Simulation summary

Compound, Symmetry, System, Method, Remark, Result
Mg interstitial in a-Si₂N₂O, -, "in charge state +2, E_F = (E_VBM + E_CBM)/2, averaged over the most favourable site per cell", r2SCAN+rVV10 on r2SCAN geometries, not checked against measurements; a learned potential made the glass; the guest binds to a flaw of the glass in some cells, insertion energy relative to bulk Mg -0.20 eV; E_sol (ref. free Mg atom) -2.01 eV
gas-phase reaction Rh(EtCp)(chd) → Rh(cyclo[CH2CHCHCHCHCH]) + EtCpH, -, "EtCpH: 1-ethylcyclopentadiene, chd: 1,3-cyclohexadiene", PBE0-D3(BJ), not checked against measurements; a ground state's spin is unsure, reaction enthalpy Δ_rH at T = 298 K 351.8 kJ mol⁻¹; ΔS at 298 K and 1 bar 205 J/(mol K)
amorphous In-Ga oxide (In:Ga = 1:1), -, "O atom (bonded to 3 In and 1 Ga; 2.87 Å from the defect) at interstitial H (charge -1; as a hydroxyl; nearest metals Ga at 2.4 Å, Ga at 2.5 Å, Ga at 2.5 Å, Ga at 2.8 Å and In at 2.9 Å)", LAK on r2SCAN geometries, "such values missed their lab check; a learned potential made the glass; it may ionize in a larger cell; metals trap two of the electrons, and in HSE06 such forms are almost never as stable as charge +1; includes a lasting rearrangement of the glass", ¹⁷O QCC (C_Q) -2.70 MHz
CH₃CCH₃(ads) → CH₃CCH₂(ads) + H(ads) on Si-terminated C54-phase TiSi₂(111), -, -, optB88-vdW//rev-vdW-DF2, the same calculation in rev-vdW-DF2 missed its lab check, "E_TS − E_IS, with the adsorbed reactant as initial state 0.48 eV"
complex of one oxygen vacancy and 2 hydrogen atoms near the a-HfO₂/a-InGa₃Zn₂O₈ interface, -, "a-HfO₂ side of interface 1, d = 2.0 Å", r2SCAN, one site in one model; includes a wider rearrangement of the stack; a lower structure may be missing; not checked against measurements, "total binding energy with respect to 2 isolated H atoms (positive = stable), with the charge state held at +2 4.18 eV"
carbon, No. 227, under [210] uniaxial tensile stress, r2SCAN, not checked against measurements; in r2SCAN an instability sets in before the peak, ε_eng at peak tensile stress 25 %
isolated neutral Au–Pb diatomic system, -, "lowest electronic state found, classical scattering, repulsive part of the potential, vs. center-of-mass energy", scalar-relativistic ωB97M-V, not checked against measurements, elastic momentum-transfer cross section Q_m at 100 eV 6.23 Å²; elastic momentum-transfer cross section Q_m at 300 eV 4.16 Å²; elastic momentum-transfer cross section Q_m at 1000 eV 2.45 Å²; elastic momentum-transfer cross section Q_m at 3000 eV 1.41 Å²
Mo(110) (clean surface), -, "C atom (bonded to 3 H and N; one of 2 alike) of intact adsorbed SiMe3(NMe2), at a coverage of 0.89/nm²", r2SCAN+rVV10, "at best metastable, as a reacted form is lower", shortest C–H bond length 1.09 Å; longest C-H bond distance 1.11 Å; C–N bond length 1.48 Å; perpendicular height above the outermost heavy atom of the adsorbate-free substrate 2.9 Å
the gas-phase reaction CoCp(CO)2 + H2 → CoH(CO)2 + CpH, -, -, r2SCAN-D4//PBE0-D3(BJ), not checked against measurements; a ground state's spin is unsure, reaction enthalpy ΔH_r at T = 298 K 255.5 kJ mol⁻¹
Cl/Ir(100), -, "1.7 chlorine atoms per square nanometre, energetically most favourable site", r2SCAN+rVV10 on rescaled rev-vdW-DF2 geometries, "the same calculation in rev-vdW-DF2 missed its lab check on pure metals; the real surface reconstructs, unlike this one", "adsorption energy (Cl taken from gaseous HCl minus ½ H2, negative if exothermic) -1.36 eV"
Si monovacancy on R3̄m CaSi₂(0001) with Si termination, -, "lowest-energy termination, no surface reconstruction", RPBE + transition-state theory with r2SCAN vibrations, the same calculation in r2SCAN missed its lab check on pure metals' adatoms; this ideal face wouldn't be stable in equilibrium, "log10 of the surface-defect hopping diffusivity in cm²/s at 300 °C -4.1; log10 [δ_sD_s (cm³/s)], 100 °C, stoichiometric compound -26.7; log10 [δ_sD_s (cm³/s)], 300 °C, stoichiometric compound -20.2; log10 [δ_sD_s (cm³/s)], 400 °C, stoichiometric compound -18.3"
MoCl₅···Si(OCH₃)(OSiH₃)₃ reactant complex leading to Mo(OSi(OSiH₃)₃)Cl₄ and CH₃Cl in the gas phase, -, doublet; second reactant: a molecular model of a methoxy group; surface modeled: silica, ωB97X-D3(BJ), -, entropy change from the isolated reactants at 298 K and 1 bar -224.0 J/(mol K); Hirshfeld partial charge summed over the first reactant's atoms -0.01 e; fragment spin population of reactant 1 0.98
adsorbed CF₂CCHC(CF₂)OH on Al-terminated θ-CuAl₂(001), -, -, detailed balance with unit sticking on RPBE//rev-vdW-DF2, "the same calculation in rev-vdW-DF2 missed its lab check on binding energies; some starts fell apart, so it may be short-lived", log10 of the rate constant for desorption in s⁻¹ at 200 °C -0.2; log10 of the rate constant for desorption in s⁻¹ at 300 °C 3.4; log10 of the rate constant for desorption in s⁻¹ at 400 °C 5.9
"Ru(0001), with a quarter layer of O in hcp hollows (2×2)", -, "etch step HBr(g) → Br (on 1 Ru) + H (on 1 O) (HBr splitting its H-Br bond, starting over Ru and O), lateral cell area of 1.01 nm²", RPBE//r2SCAN+rVV10, not checked against measurements, adsorption energy of the unreacted molecule (negative = exothermic) -0.06 eV; ΔE from the separated reactants to the product -0.59 eV
diamond cubic silicon, No. 227, "Hfᵢ, charge state +2, S = 1, approximately C_3v symmetry", DD-PBE0 on HSE06 geometries, the ground state is unsure, sum of Hf atomic spin populations 0.51 electrons; sum of Si atomic spin populations 1.49 electrons
gas-phase dissociation B(O)Me⁺ → BMe⁺ + O, -, -, ωB97M-V//ωB97X-D3(BJ), not checked against measurements, 0 K dissociation energy 6.03 eV
amorphous InGaZnO4, -, "O atom (bonded to 2 In, 1 Ga and 1 Zn; 2.72 Å from the defect) at an O vacancy holding one H (charge -1; as H on metal; the missing O was bonded to 3 In and 1 Zn; nearest metals Zn at 1.6 Å, In at 2.0 Å, In at 2.3 Å, In at 2.5 Å and Ga at 3.6 Å)", r2SCAN, "not checked against measurements; a learned potential made the glass; metals trap two of the electrons, and in HSE06 such forms are almost never as stable as charge +1; without the cell's charged background, about 0.2 eV higher per unit of positive charge; with the core hole its sign may differ", initial-state O 1s core-level shift (CLS) from the mean O binding energy in the defect-free film -0.09 eV; initial-state O 1s core-level shift (CLS) from the same atom's binding energy in the pristine structure 0.24 eV
TiCl(NH₃) + Cl⁺ + 2e⁻ channel in the electron ionization of gas-phase TiCl₂(NH₃), -, -, B2GP-PLYP-D3(BJ)//ωB97X-D3(BJ), not checked against measurements; a ground state's spin is unsure, "E_th (thermochemical, 0 K) 18.09 eV"
intermediate in the aqueous cleavage of the Ge-N bond of Ge(OH)3-NH2 (a cluster model of the oxidised surface of a nitride of Ge) by H3PO4, -, "3 further explicit waters, etchant at 1 mol/L, associative path; at this point: adduct", ωB97M-V/SMD//B3LYP-D4, -, Wiberg index of the scissile Ge–N bond to the leaving group 0.47; intrinsic atomic orbital (IAO) charge on the Ge center 1.72 e; IAO charge q(N) of the leaving atom -0.75 e
Ruddlesden-Popper-type Ba₂ZrO₄, -, "P42/ncm film in (001) orientation, strained +2% along both in-plane directions", DD-PBE0 on r2SCAN+rVV10 geometries, not checked against measurements, calculated band gap E_g 4.98 eV
α-quartz germanium dioxide, -, "V_O, charge +2, atom: Ge with 4 O at 1.72 to 2.01 Å, part of the defect", r2SCAN, -, QTAIM atomic charge of Ge in the ground state 2.46 e; Ge Bader charge variation ΔQ with respect to the perfect lattice -0.06 e
isolated neutral As–Rh diatomic system, -, "most stable electronic state found, E = 0 for the dissociated atoms", scalar-relativistic Hartree-Fock, not checked against measurements, pair interaction energy at an interatomic distance of 1.3 Å 41.86 eV; pair interaction energy at an interatomic distance of 1.4 Å 26.31 eV; pair interaction energy at an interatomic distance of 1.5 Å 16.60 eV; pair interaction energy at an interatomic distance of 1.6 Å 10.55 eV; pair interaction energy at an interatomic distance of 1.8 Å 3.920 eV; pair interaction energy at an interatomic distance of 2 Å 1.259 eV
*SiClF₃ → *SiClF₂ + *F on TaSi₂(101̄2) (Si-terminated), -, -, harmonic transition-state theory on RPBE//rev-vdW-DF2, "the saddle is mainly another motion than the bond's breaking; the reactant is unbound in this method, so this means little", log10 of the forward rate constant in s⁻¹ at 200 °C 1.2; log10 of the forward rate constant in s⁻¹ at 300 °C 3.1; log10 of the forward rate constant in s⁻¹ at 400 °C 4.4
gaseous PH2Me⁺, -, "doublet, cation of: methylphosphine", ωB97X-D3(BJ), -, zero point energy (ZPE) 1.475 eV; harmonic wavenumber of the lowest-frequency vibration 198 cm-1; ω_max (harmonic) 3183 cm-1
the reaction IrH(PF3)4(g) + 5/2 [Al(N(CH3)2)3]2(g) → IrAl(s) + 4 AlF3(g) + 15 CH3NCH2(g) + 2 H2(g) + 4 PH3(g), -, -, r2SCAN+rVV10//rev-vdW-DF2, "this method missed its lab check, putting depositions too far uphill", "reaction energy from total electronic energies 20.46 eV; free energy of reaction, ΔG_r, at 200 °C and a partial pressure of 1 bar for each gas 0.44 eV; free energy of reaction, ΔG_r, at 300 °C and a partial pressure of 1 bar for each gas -3.12 eV; free energy of reaction, ΔG_r, at 400 °C and a partial pressure of 1 bar for each gas -6.68 eV"
BaTiO₃ perovskite, -, "(110) film clamped to the lattice of SrRuO3, space group Amm2, pseudocubic axes a ≤ b, single domain at 0 K and fixed strain", LDA, "the same calculation in r2SCAN+rVV10 missed its lab check; the cell is polar, so this may be a frozen ferroelectric's response", average static permittivity ⟨ε_s⟩ 88.0; out-of-plane static dielectric constant 64.9; static κ along the a axis 71.6; static dielectric constant along b 71.7; c-axis static dielectric constant 121
wurtzite gallium nitride, -, "Ti_Ga, charge 0, spin 1/2, about Cs symmetry, nucleus: Ga with 4 N at 1.94 to 1.96 Å, 3.23 Å from the atom with the most spin, mean of 2 alike", DD-PBE0 on HSE06 geometries, the isotropic part lacks core polarization, isotropic hf interaction constant a of ⁶⁹Ga 47.6 MHz; dipolar hyperfine coupling T(⁶⁹Ga) (A∥ = A_iso + 2T) 2.21 MHz
isolated neutral Be–Rb diatomic system, -, "screened-to-unscreened ratio of the internuclear potential, for the lowest state found", scalar-relativistic r2SCAN, not checked against measurements, φ(r = 0.1 Å) 0.481; φ(r = 0.125 Å) 0.416; φ(r = 0.15 Å) 0.361; φ(r = 0.2 Å) 0.277; φ(r = 0.25 Å) 0.221; φ(r = 0.3 Å) 0.183
ScSi, Cmcm, "(021) surface, outer planes as cut: Sc/Si/Si/Sc at depths of 0.0/1.1/1.6/2.8 Å, axes: 4.0 × 9.9 × 3.7 Å", RPBE//rev-vdW-DF2, not checked against measurements, E_surf 1.71 J/m^2
"bare, unpassivated (0001) surface of the α polymorph of Al₂O₃", -, "surface Al atom (bonded to 3 O, and to Cl of the adsorbate; 0.3 Å above the adsorbate-free surface's top heavy atom) beside intact adsorbed BCl3, at a coverage of 0.73/nm²", HSE06 ΔSCF on r2SCAN+rVV10 geometries, "its lab check passed, but had no case like this; its calibration, in a metal, may not carry over; at best metastable, as a reacted form is lower; a bond of the surface opens", aluminum 2p3/2 ionisation energy referred to the adsorbate-free surface's vacuum level after calibration against a single measured line 78.92 eV
B1-phase Al₀.₆₇Sc₀.₃₃N with La occupying 4.17% of cation sites, -, "zero stress, one Al₃₀Sc₁₆La₂N₄₈ special quasirandom structure (SQS)", r2SCAN+rVV10, the same calculation in HSE06 missed its lab check, calculated band gap E_g (counting any defect levels) 1.37 eV
dissociative electron attachment to gas-phase SeOCl yielding Cl⁻ and SeO, -, -, B2GP-PLYP-D3(BJ)//ωB97X-D3(BJ), not checked against measurements, "E_th (thermochemical, 0 K) -1.36 eV"